Calculated properties

1. L12 GeNi3, at 8 GPa: SCAN ⟨v_F⟩ 1.718 10⁵ m/s
2. Ag2PdSn (P3m1): WC ⟨v_F⟩ 6.944 10⁵ m/s
3. ZrN (P63/mmc), -0.5% biaxial strain in the (0001) plane: LDA (remark: doubtful) ⟨v_F⟩ 4.645 10⁵ m/s
4. PbTa2Zn (Pmmm): SCAN (remark: doubtful) ⟨v_F⟩ 4.751 10⁵ m/s
5. HfSTe (P3m1): rVV10 ⟨v_F⟩ 3.246 10⁵ m/s
6. AgNi (P4/mmm), keeping the NiCu lattice: PBE ⟨v_F⟩ 3.525 10⁵ m/s, largest local magnetic moment (spin contribution) 0.039 Bohr magnetons
7. HfN (P63/mmc): r2SCAN (remark: doubtful) ⟨v_F⟩ 5.138 10⁵ m/s
8. BaGe (Cmcm): PBE (remark: doubtful) ⟨v_F⟩ 2.975 10⁵ m/s
9. AgAuCuSn (F-43m): PBEsol ⟨v_F⟩ 11.03 10⁵ m/s
10. S2SnZn (P4/mmm): LDA (remark: doubtful) ⟨v_F⟩ 7.944 10⁵ m/s
11. NbP (P63/mmc), started as NiAs type: RPBE (remark: doubtful) ⟨v_F⟩ 2.907 10⁵ m/s
12. CoGeNiSi (Pmm2), (100) in-plane biaxial strain of -3%, no out-of-plane cell relaxation: PBEsol ⟨v_F⟩ 3.293 10⁵ m/s, strain energy E_s 33.69 meV per atom, mean biaxial stress (tension positive) -15.75 GPa
13. L12 Ni3Fe (Pm-3m), +2% biaxial strain in the (001) plane: LDA (remark: doubtful) ⟨v_F⟩ 2.661 10⁵ m/s
14. WC (Fm-3m): PBEsol (remark: doubtful) ⟨v_F⟩ 7.515 10⁵ m/s
15. selenium (C2/m), at 1 GPa: LDA ⟨v_F⟩ 5.634 10⁵ m/s
16. AlCd (Pm-3m): PBEsol (remark: doubtful) ⟨v_F⟩ 15.36 10⁵ m/s, E − E(Fd-3m) 28.84 meV per atom